Calculated properties

| Crystal | Space group | Functional | Calculated band-gap energy [eV] | experiment |
|---|---|---|---|---|
| NiPtS2 | P42/m, tetragonal | PBE | 0.00 | - |
| Ba2CuAlS4 | I-4 | DD-r²SCANH with spin-orbit coupling | 3.08 | - |
| LuHfTaO6 | Pna21 | GW (G0W0 from r²SCAN) | 6.43 | - |
| BC2N | Pmm2, orthorhombic | DD-r²SCANH | 3.24 | BC2N (phase not stated): band gap 2.0 eV |
| RhPdBi4 | Cm, monoclinic | r²SCAN | 0.00 | - |
| Sc2RuIn | P4/mmm | PBE | 0.00 | - |
| KAuS | P-6m2, hexagonal | HSEsol | 0.00 | - |
| ScHfNb2CN3 | P3m1, trigonal | r²SCAN | 0.00 | - |